DFT results

formula, system, theory, remark, ΔE‡ relative to the adsorbed reactants [eV]
"α-cristobalite SiO₂ (101) slab, NH₂ coverage 4.9 nm⁻²", "etch step (*O)SiF3 + HF(g) + H2O(g) → *OH + H2O(g) + SiF4(g) (HF breaking the last Si-O back bond, with H2O as the proton's relay; once the site has reacted with 2 HF), 1.63 nm² cell", HSE06-D3(BJ)//r²SCAN+rVV10 with a ωB97M-V cluster correction, "r2SCAN+rVV10 missed its lab check on barriers; a higher saddle may lie on the way; a lower path may exist; a proton is already shared or passed in the adsorbed state; the saddle covers only a later part of the step; the surface is metastable, as it has a lower form", 0.85